First-principles data

Task: estimate the PBE+rVV10L result for fcc iron.
Answer: net moment 1.01 μB per atom
When Fe (fcc, Fm-3m) is measured, the saturation moment per atom is 2.5 μB (film, metastable fcc, epitaxial, high-spin, lattice constant 3.65 A).

Task: estimate the PBE+U result for YCo3Ni4O12 in Im-3.
Answer: net moment 0.10 μB per atom